## Y2MoO6 [P42/mnm], (110) surface, ending in O over 2 O, from the bulk band edges
hybrid DFT (HSE06) results
ionization potential (IP): 7.55 eV

## RbFeP2O7(010) slab [P2_1/c], top layer a half-occupied layer of O, then O, O, O, FePO, P, Rb, O, O, O, O, Rb, P, FePO, O, O, O and 2 O
r2SCAN+U results
surface formation energy: 0.69 J/m^2

## In2Se3 [P-3m1]
r2SCAN+rVV10 results
E above hull: 20 meV per atom
atomisation energy per atom: 3.33 eV per atom
density ρ: 5.99 g/cm3
experiment: In2Se3 (phase not stated): cohesive energy = 3.05 eV per atom (heats of formation), density = 5.7 g/cm³

## cubic Y2O3 [Ia-3], complex of Ca incorporated on the Y sublattice and Al incorporated on the Y sublattice
DFT (r2SCAN) results
acceptor ionization energy (0/-1): 0.59 eV

## Sr2ZnSbP [P2_1/m], Li incorporated on the Sr sublattice, 2e Wyckoff site, (x, y, z) = (0.19, 0.25, 0.4)
r2SCAN+rVV10 with HSE06 band edges results
acceptor ionization energy (0/-1): 0.01 eV
acceptor level (0/-1) below E_c: 0.98 eV

## Gd2Mo3O12 [P-421m]
DFT (r2SCAN) results
net magnetic moment μ: 0.00 μB/atom

## MgB2C2 [Cmce], Be incorporated on the B sublattice, Wyckoff position 8f (0, 0.09, 0.22), at the chemical potential limit most favorable to the defect
r2SCAN with HSE06 band edges results
remark: further charges may be stable
formation energy in the 0 charge state with the Fermi level at the valence band maximum: 2.87 eV
formation energy in the -1 charge state with the Fermi level at the valence band maximum: 3.20 eV

## orthorhombic CaSiN2, N-on-Si antisite defect, multiplicity 8, Wyckoff letter c, fractional position 0.23, 0.52, 0.81
r2SCAN with HSE06 band edges results
remark: further charges may be stable
number of singly occupied orbitals in the +1 charge state: 0.00
number of singly occupied orbitals in the -1 charge state: 0.00
number of singly occupied orbitals in the -2 charge state: 1
number of singly occupied orbitals in the -3 charge state: 0.00

## ZrMn6Ge6 [P6/mmm], Sb as a dilute alloying solute
DFT (r2SCAN) results
remark: it replaces Ge
solution energy at the solubility limit: 0.46 eV
volume change: 7.0 Å³ per solute atom
impurity magnetic moment: 0.1 μB

## type-I clathrate Si(110) slab [Pm-3n], top layer Si, then Si and 2 Si, from the bulk band edges
hybrid DFT (HSE06) results
ionization potential (IP): 5.90 eV
experiment: Si (Fd-3m): ionisation energy = 5.3 eV (single crystal, (110) face, clean reconstructed surface)

## Ce2Pt2In [P4/mbm], (201) surface, ending in Pt over Ce
DFT (r2SCAN) results
displacement of surface platinum atoms away from the middle of the slab: -0.31 angstrom

## Ba3Lu4O9(01-12) slab [R32], top layer BaO, then O and, on the other side, top layer O, then Ba
DFT (r2SCAN) results
average surface energy of the two slab faces: 0.93 J/m^2
onset of empty surface states below the bulk CB edge: 0.46 eV
average of the principal surface stresses (mean of both faces, tension positive): 0.6 N/m